At the rev-vdW-DF2//r2SCAN+rVV10 level, Mo(CO)6 adsorbed on a full inhibitor layer of thiophene (bound by thiophene → C4H4S*; 2.7 per nm²), less one molecule per cell, on bare W(110) (1.48 nm² cell) (remark: not checked against measurements) shows a molecular E_ads, negative for exothermic adsorption of -0.46 eV.
According to r2SCAN ΔSCF, a Zn atom (neighbours O at 1.87, 1.89 and 1.90 Å; nearest metal Zn at 2.70 Å; 2.41 Å from the defect) at an O vacancy (charge +2; the missing O was bonded to 1 In, 1 Ga and 2 Zn; nearest metals Zn at 2.4 Å, In at 2.4 Å, Zn at 2.6 Å, Ga at 2.8 Å and Ga at 3.6 Å) in non-crystalline In–Ga–Zn oxide with [In]:[Ga]:[Zn] = 1:1:2 (remark: not checked against measurements; a learned potential made the glass; includes a lasting rearrangement of the glass; without the cell's charged background, about 0.2 eV higher per unit of positive charge) has a Zn 2p core-level binding energy shift relative to the Zn average in the defect-free film of 0.92 eV.